DFT results

According to GGA-PBEsol, Ir in Fm-3m (in biaxial tension in (111), equal strains in the plane, free along its normal) has a mean in-plane true stress σ_∥ (biaxial ε = 0.8%) of 6.55 GPa, a mean in-plane true stress σ_∥ (biaxial ε = 2%) of 15.1 GPa, a mean in-plane true stress σ_∥ (biaxial ε = 4%) of 26.6 GPa and a mean in-plane true stress σ_∥ (biaxial ε = 6%) of 35.2 GPa.
According to DD-r2SCAN, an interstitial molybdenum atom in wurtzite gallium mononitride in P6_3mc (net spin 2 μB at charge +2 and 1 μB at charge +1) (remark: such barriers missed their lab check, and real ones can be far lower) has a Marcus electron-capture barrier, q = +2 of 0.03 eV and a Marcus barrier for valence-band hole capture by the +1 charge state of 1.42 eV.